First-principles data

## cubic perovskite strontium titanium oxide
RPA on RPBE's orbitals, for r2SCAN's lowest face results
RPA surface energy: 1.25 J m⁻²

## YInSe2 (space group R-3m)
r2SCAN+rVV10 results
shear modulus: 25 GPa
E-modulus: 63 GPa